third transition state in the aqueous cleavage of the Ge-Si bond of Ge(OH)2F-SiH3 (a cluster model of SiGe) by F⁻, 3 further explicit waters, etchant at 1 mol/L, associative path; at this point: H transfer by ωB97M-V/SMD//B3LYP-D4 → IAO charge on the central Ge atom 1.88 e, IAO charge on the leaving Si -0.13 e
a-InGaO (In:Ga = 3:1), O atom (bonded to 2 In and 1 Ga at 1.82 to 2.18 Å), quenched sample no. 1, free of defects by HSE06 on r²SCAN geometries (remark: such values missed their lab check; a learned potential made the glass) → C_Q (e²qQ/h) of ¹⁷O 4.65 MHz
TiN, vacancy-mediated oxygen diffusion on the nitrogen sublattice, path: the lowest for long-range travel by DFT-PBEsol (remark: a rival form or path lies close; it may have changed its form; not checked against measurements) → E_m at -2% biaxial (001) in-plane strain, most favourable orientation 3.469 eV
P42/nmc ZrO2 containing 3.12 cation% Y, 3.12 cation% Ga and compensating vacancies on 1.56% of O sites, no applied stress, one SQS realization with cell contents Zr30YGaO63 by r²SCAN+rVV10 (remark: not checked against measurements) → one third of the trace of the optical dielectric tensor 5.03
α-quartz SiO2, carbon–carbon complex (C_O–C_O), charge +1, spin 1/2, about C1 symmetry, nucleus: Si with 2 O at 1.57 Å and 2 C at 1.82 to 1.87 Å, 1.87 Å from the atom with the most spin by r²SCAN on HSE06 geometries (remark: this charge is never the stable one; the isotropic part lacks core polarization) → ²⁹Si a_iso -10.8 MHz, ²⁹Si anisotropic hyperfine parameter b (with A∥ = a + 2b) -35.8 MHz
BaIn (#63), r2SCAN-relaxed structure, c < a < b by DFT-PBEsol → ballistic conductance per unit area across the (111) plane 0.148 ×10¹⁵ S/m²
underdense amorphous InGaZnO4 of density 5.53 g/cm³, O atom (of a hydroxyl; neighbours Zn at 2.05 Å (which has 5 O), In at 2.22 Å (6 O), In at 2.25 Å (6 O); H at 0.967 Å; 0.97 Å from the defect) at interstitial H (charge +1; as a hydroxyl; nearest metals Zn at 2.6 Å, In at 2.7 Å, In at 2.8 Å, Ga at 3.2 Å and Ga at 3.2 Å) by DFT (r2SCAN) (remark: such values missed their lab check; a learned potential made the glass; includes a lasting rearrangement of the glass) → C_Q (e²qQ/h) of ¹⁷O -6.55 MHz, electric field gradient asymmetry parameter 0.22
reaction AlFCl(g) + e⁻ → AlCl⁺(g) + F(g) + 2e⁻ by CCSD(T)//ωB97X-D3(BJ) (remark: not checked against measurements) → reaction threshold energy from thermochemistry at 0 K 13.88 eV
a-InGaZnO (In:Ga:Zn = 2:1:1), O atom (bonded to 1 Ga and 3 Zn; 2.86 Å from the defect) at an O vacancy holding one H (charge +1; as H on metal; the missing O was bonded to 2 Ga and 1 Zn; nearest metals Ga at 1.9 Å, Zn at 1.9 Å, Ga at 2.4 Å, Ga at 2.4 Å and Ga at 3.4 Å) by LAK on r²SCAN geometries (remark: such values missed their lab check; a learned potential made the glass) → C_Q (e²qQ/h) of ¹⁷O -2.79 MHz
amorphous HfO2 on amorphous InGaZnO4, O atom (bonded to 3 Hf at 1.99 to 2.04 Å; 5.8 Å into the amorphous HfO2 from the interface) in a stack by PBEsol ΔSCF on HSE06 geometries (remark: atoms' shifts narrowly missed their lab check; one small model of the interface; the band offset between the layers probably has the wrong sign) → O 1s binding energy shift relative to the average inside the amorphous InGaZnO4 -0.43 eV, O 1s BE shift due to initial-state effects, relative to the average BE inside the a-InGaZnO4 layer -0.77 eV, total minus initial-state O 1s core-level shift (both relative to the mean line inside the amorphous InGaZnO4) 0.34 eV
otherwise clean Ge(001)-2×1 at ε∥ = −3.0%, reaction Cl* + H* → HCl(g) (recombinative desorption) at neighbouring atoms of two dimers in one row (Ge-Cl and Ge-H), 2.41 nm² surface cell by r²SCAN+rVV10 → transition-state interatomic distance of the Cl–H bond made in the reaction 1.43 angstrom, TS bond length of the Ge–H bond that is cleaved 2.05 angstrom, TS bond length of the Ge–Cl bond that is cleaved 2.60 angstrom, lower bound on the imaginary frequency of the transition state 63 cm^-1
reaction AlCl* + H* → Al* + HCl* on Al-terminated θ-CuAl2(001) by harmonic transition-state theory on RPBE//rev-vdW-DF2 (remark: only an estimate, as no saddle converged) → 200 °C forward rate constant per site at unit coverages, log10(k/s⁻¹) 2.3, 300 °C forward rate constant per site at unit coverages, log10(k/s⁻¹) 4.4, 400 °C forward rate constant per site at unit coverages, log10(k/s⁻¹) 5.8, log10(k_rev/s⁻¹) at 300 °C, per site at unit coverages 12.5
gaseous OSiMe3⁻, singlet, anion of: trimethylsiloxyl radical by ωB97X-D3(BJ) → r(C–H) 1.104 angstrom, r(Si–C) 1.916 angstrom, Si–O interatomic distance 1.567 angstrom
B-covered Co(0001) surface (atomic B adlayer), surface cell area 0.85 nm² by rev-vdW-DF2 (remark: not checked against measurements; at best metastable in rev-vdW-DF2; lies above a mixture of thinner and denser layers in rev-vdW-DF2; may be far too high, as forms that rebuild the surface were set aside) → mean energy of formation per adsorbate from BH3(g) and H2(g) at 14.1 per nm² -1.09 eV
bcc W Σ3 (111)[1-10] symmetric tilt grain boundary containing Si solute, area per solute atom of 0.70 nm² by DFT (r2SCAN) (remark: not checked against measurements) → free-surface segregation energy, ΔE_seg^FS, relative to substitutional solute in bulk W, with the solute where cleavage leaves it (negative = segregation favored) -2.15 eV
Si(100)-2×1 surface saturated with H–Si–Si–NH2 dimers, all oriented the same way within a row, O atom (in ClMoO2; bonded to Mo; one of 2 alike) of the adsorbed product of the step N-H* + MoO2Cl2 → N-MoO2Cl* + HCl, θ = 0.85 nm⁻² by r²SCAN on r²SCAN+rVV10 geometries (remark: the product may have lower forms) → ground-state Bader charge of O -0.86 e
reaction PtCl(CO)⁺(g) → Pt(CO)(g) + Cl⁺(g) by ωB97M-V//ωB97X-D3(BJ) (remark: not checked against measurements; unsure, as CCSD(T) disagrees) → energy of dissociation at 0 K 6.40 eV
free pair of neutral tantalum and platinum atoms, lowest-energy state found, separate α and β spatial orbitals by scalar-relativistic r²SCAN (remark: spin-contaminated, so the true ground state's may differ) → N↑ − N↓ at 1.5 Å separation 1, N↑ − N↓ at 1.6 Å separation 1, N↑ − N↓ at 1.8 Å separation 1, N↑ − N↓ at 2 Å separation 1
Dy2O3 (Ia-3), interstitial Ta by DFT (r2SCAN) → minimum Ta–O interatomic distance in charge state -1 2.31 angstrom
MoCp2 adsorbed on Mo/Si-terminated tetragonal MoSi2(110) by RPBE//rev-vdW-DF2 (remark: the same calculation in rev-vdW-DF2 missed its lab check) → formation energy with Mo(s), CH4(g) and H2(g) as reference states 12.77 eV
YF3(010) facet, ligand transfer F* + SiCl2(CH3)2 → Cl* + SiFCl(CH3)2, which hands Cl to a top Y atom (originally bonded to 8 F), 1.66 nm² surface cell by rev-vdW-DF2//r²SCAN+rVV10 (remark: r2SCAN+rVV10 missed its lab check on barriers; a higher saddle may lie on the way; the saddle covers only a later part of the step; the saddle covers only part of the step) → barrier for the reverse step, starting from the adsorbed products 0.98 eV
the reaction CH3CH2CH2CH3* → CH3CH2CH2CH2* + H* on Si-terminated tetragonal WSi2(112) by optB88-vdW//rev-vdW-DF2 (remark: the same calculation in rev-vdW-DF2 missed its lab check) → forward barrier E_a,fwd, referenced to the adsorbed reactant 1.44 eV, transition-state level on the energy profile, with the gas-phase reactant as zero 0.95 eV
Mo (#229), boron hopping between interstitial positions by r²SCAN+rVV10 + harmonic transition-state theory on rescaled r²SCAN geometries and vibrations (remark: the same calculation in r2SCAN missed its lab check on diffusivities) → log₁₀[D(100 °C)/(m² s⁻¹)] -23.8, log₁₀[D(400 °C)/(m² s⁻¹)] -16.1, log₁₀[D(800 °C)/(m² s⁻¹)] -12.6, activation energy for diffusion from the Arrhenius slope at 400 °C 1.28 eV, common logarithm of the diffusion frequency factor D₀ in m²/s at 400 °C -6.6
Pt2Te3 (#166), r2SCAN-relaxed structure by PBEsol + Boltzmann transport with a constant mean free path (remark: the same calculation in r2SCAN missed its lab check; without dispersion, so weakly bound layers or chains may lie too far apart; so anisotropic that a polycrystal's value can lie far from the mean) → initial slope dρ_H/dB of the ordinary Hall resistivity for B ∥ a at 295 K (negative if electron-like) 2.92 ×10⁻¹⁰ m³/C, initial slope dρ_H/dB of the ordinary Hall resistivity at 295 K for B ∥ c (negative if electron-like) 7.31 ×10⁻¹⁰ m³/C, direction-averaged ordinary low-field Hall coefficient R_H at 295 K (negative for electrons) 4.38 ×10⁻¹⁰ m³/C
GaAs, silver-on-gallium substitution by hybrid DFT (HSE06) → minimum Ag–As interatomic distance in charge state 0 2.50 angstrom, magnitude of the Ag displacement from its lattice site for defect charge 0 0.02 angstrom
a-InZnO (In:Zn = 1:3), O atom (bonded to 1 In and 3 Zn; 2.71 Å from the defect) at an O vacancy holding two H (charge 0; as two H on metals; the missing O was bonded to 2 In and 2 Zn; nearest metals Zn at 1.9 Å, Zn at 2.3 Å, In at 2.4 Å, In at 2.6 Å and Zn at 2.7 Å) by DFT (r2SCAN) (remark: not checked against measurements; a learned potential made the glass; includes a lasting rearrangement of the glass; with the core hole its sign may differ) → O 1s binding energy shift without final-state effects, relative to the O average in the defect-free film 0.08 eV, initial-state oxygen 1s core-electron binding energy minus that of the same atom without the defect -0.04 eV
scandium-doped GaN, hexagonal BN-like polymorph with planarity enforced, 12.5% cation-site doping, no applied stress, one SQS realization with cell contents Ga42Sc6N48 by r²SCAN+rVV10 → effective coordination number of Ga 3.7, mean bond distance of Ga to its bonded neighbours 1.960 angstrom, effective coordination number of Sc 4.6, mean bond distance of Sc to its bonded neighbours 2.108 angstrom, effective coordination number of N 3.8, mean bond distance of N to its bonded neighbours 1.976 angstrom
B-Ta2O5 (C2/c), interstitial Cl by r²SCAN with HSE06 band edges (remark: a lower state may be missing; a further charge may be stable) → most positive stable charge 1 e, lowest stable charge state q -1 e
a-InZnO (In:Zn = 2:1), O atom (neighbours Zn at 2.02 Å (which has 4 O), Zn at 2.03 Å (4 O), In at 2.11 Å (3 O), In at 2.38 Å (6 O); 1.67 Å from the defect) at an O vacancy (charge +1; the missing O was bonded to 1 In and 3 Zn; nearest metals Zn at 1.9 Å, Zn at 2.4 Å, In at 2.4 Å, Zn at 2.5 Å and In at 3.3 Å) by LAK on r²SCAN geometries (remark: not checked against measurements; a learned potential made the glass; this form is never the stable one in HSE06) → A_iso(¹⁷O) -64.7 MHz, principal value of A(¹⁷O) with the smallest magnitude -48.5 MHz, principal value of A(¹⁷O) with the second-largest magnitude -48.8 MHz, oxygen-17 principal hyperfine parameter A of largest magnitude -96.9 MHz
gas-phase dissociation Sn(NEtMe)2⁺ → Sn(NEtMe) + NEtMe⁺ (rearranged) by ωB97M-V//ωB97X-D3(BJ) (remark: not checked against measurements) → energy of dissociation at 0 K 0.74 eV
magnesium-doped ZnO, hexagonal BN-like polymorph with planarity enforced, 33.3% cation-site doping, epitaxially strained to the (0001) plane of the wurtzite phase at 0% biaxial strain, single Zn32Mg16O48 SQS by HSE06 on r²SCAN+rVV10 geometries (remark: not checked against measurements) → highest occupied eigenvalue with the wurtzite film's set to zero (anion alignment) 0.09 eV, conduction band minimum relative to that of the wurtzite film, aligned at the anions 0.52 eV
reaction Si(CH3)(OC(CF3)(CHC(CF3)(O)))* → hfac* + SiCH3* on Ir(111), hfac: hexafluoroacetylacetonate by harmonic transition-state theory on optB88-vdW//rev-vdW-DF2 (remark: the same calculation in rev-vdW-DF2 missed its lab check on barriers) → log10(k_f/s⁻¹) at 200 °C 7.0, log10(k_f/s⁻¹) at 300 °C 8.1, log10(k_f/s⁻¹) at 400 °C 9.0, log10(k_rev/s⁻¹) at 300 °C, per site at unit coverages 10.8